Simulation summary

According to DFT-PBEsol, rutile TiO2 with 1 Hf for Ti in 8 formula units ((110) film clamped to the lattice of RuO2, space group P1, the ideal rutile cell's axes a ≤ b, single domain at 0 K and fixed strain) (remark: the same calculation in r2SCAN+rVV10 missed its lab check; functionals disagree on how polar it is; for one orientation of the dopants; the cell is polar, so this may be a frozen ferroelectric's response; undoped rutile TiO2 comes out much too soft) has a lowest principal static permittivity of 182, a middle principal static permittivity of 274 and a highest principal static permittivity of 477.